Within r2SCAN, the (20-1) surface of Al5B3C6 (Cm) (remark: may be polar) is found to have a surface energy of 1.3 J/m².

The (112) surface of Mn2Fe3Al3 (Immm) was studied in r2SCAN, where its surface energy equals 1.9 J/m².

The (101) surface of chalcopyrite CuGaS2 was studied in r2SCAN, where its surface energy equals 0.6 J/m².

The (121) surface of ZrTiCr2Ge2 (Pmc21) was studied in r2SCAN, where its surface energy equals 1.8 J/m².

Within r2SCAN, the (210) surface of Li3PO4 (Pnma) is found to have a surface energy of 0.6 J/m².

Within r2SCAN, the (0001) surface of CaAlIO6 (P312) (remark: may be polar) is found to have a surface energy of 2.4 J/m².

The (111) surface of anti-bixbyite Be3P2 was studied in r2SCAN, where its surface energy equals 0.6 J/m².

The (011) surface of TeO2 (P21/c) was studied in r2SCAN+D4 (remark: perhaps lowered by a distortion), where its surface energy equals 0.2 J/m².

Within r2SCAN, the (001) surface of Li3Be2(PO4)F4 (P-4) (another cut) (remark: may be polar) is found to have a surface energy of 3.3 J/m².

Within r2SCAN, the (01-15) surface of TiC6 (R-3m) is found to have a surface energy of 1.0 J/m².

The (110) surface of Cs3BaInSn3 (C2/c) was studied in r2SCAN (remark: perhaps lowered by a distortion), where its surface energy equals 0.3 J/m².

Within r2SCAN, the (331) surface of Ni2Pd6H (Fm-3m) is found to have a surface energy of 1.6 J/m².

Within r2SCAN+rVV10, the (01-12) surface of Ca3LaSb3 (R3c) is found to have a surface energy of 0.9 J/m².

Within r2SCAN, the (10-12) surface of ZrB2P2 (P-6m2) is found to have a surface energy of 0.9 J/m².

The (221) surface of Mn3Fe (P4/mmm) was studied in r2SCAN, where its surface energy equals 2.0 J/m².

Within r2SCAN, the (20-21) surface of Mn3N (P6322) is found to have a surface energy of 1.6 J/m².

Within r2SCAN, the (010) surface of BN (Amm2) (another cut) is found to have a surface energy of 0.5 J/m².

Within r2SCAN, the (100) surface of LuScVFe3 (P213) is found to have a surface energy of 2.0 J/m².

Within r2SCAN+rVV10, the (21-31) surface of NaFeSe2 (R3) (remark: may be polar) is found to have a surface energy of 0.5 J/m².

The (0001) surface of Be2C (P63mc) was studied in r2SCAN, where its surface energy equals 0.5 J/m².

Within r2SCAN, the (0001) surface of Nb4V3Mn11 (P-3m1) is found to have a surface energy of 2.4 J/m².

Within r2SCAN+rVV10, the (101) surface of CrSCl (I41/a) is found to have a surface energy of 0.6 J/m².

The (130) surface of Nb3Fe10Ga7 (Immm) was studied in r2SCAN, where its surface energy equals 2.0 J/m².

The (310) surface of K2MgPb (Cmcm) was studied in r2SCAN, where its surface energy equals 0.3 J/m².